DFT results

* Pt2Si2SO5 [Cm]: MACE-MPA-0 (machine-learned potential) (remark: doubtful: it includes the strain energy of another functional's geometry) mixing energy relative to PtSiS3 and PtSiO3 in the C2/m structure 128.1 meV per atom
* Pt2Si2S3O3 [Cm]: rSCAN (remark: doubtful: it includes the strain energy of another functional's geometry) mixing energy relative to PtSiS3 and PtSiO3 in the C2/m structure 3.961 meV per atom